DFT results

r2SCAN gives TaMoMn3Si (space group P63mc) a density of 9.90 g/cm³, an energy above competing phases of 41 meV/atom, a cohesive energy of 4.91 eV/atom and a states at Fermi level of 0.71 per eV per atom.